r2SCAN gives Hf2TaCu (space group P4/mmm) a cell volume per atom of 18.5 Å³/atom.
LAK predicts that Cs4MoWO4S4 (space group C2) (remark: doubtful: it includes the strain energy of another functional's geometry) has an enthalpy of formation of -1.87 eV/atom.
PBEsol gives MgScNO (space group P4/mmm) (uniaxial strain ε = +1.2% along [001]) a cell volume per atom of 10.5 Å³/atom.
r2SCAN gives Fr2Na3Cl5 (space group C2/m) (remark: without LO-TO splitting) a highest Γ-point phonon frequency of 198 cm-1.